{"formula": "dimagnesium silicate (Mg2SiO4)", "sg": "Fd-3m", "case": "Cd at the Si position (Cd(Si)), 12.5% Cd", "xc": "r2SCAN meta-GGA", "net magnetic moment of the simulation cell (spin only) [Bohr magnetons]": 2, "largest local spin magnetic moment μ_spin [Bohr magnetons]": 0.289}
{"formula": "BaCuZnAl", "sg": "R3m", "xc": "HSE06 hybrid DFT", "electronic density of states near the Fermi level (within about 0.4 eV) [states/eV per atom]": 0.449}
{"formula": "Ga3Al3P2As4", "sg": "Pmm2", "case": "Si at the Ga position (Si(Ga)) (next to 3 As and 1 P), 1 in 6", "xc": "PET-OMat-S (machine-learned potential)", "substitution energy E_sub [eV]": 0.99}
{"formula": "Au3TaSe3S", "sg": "R3m", "xc": "PET-OMat-S (machine-learned potential)", "transverse acoustic velocity v_T in polycrystalline form [km/s]": 1.353, "Debye temperature (elastic) [K]": 146.0}